trigonal Sr7Al2Se9 (space group P312) was studied in r²SCAN+rVV10, where its volume equals 30.8 A^3/atom. orthorhombic TbCrSi (space group Pnma) was studied in r²SCAN, where its volume equals 19.7 A^3/atom.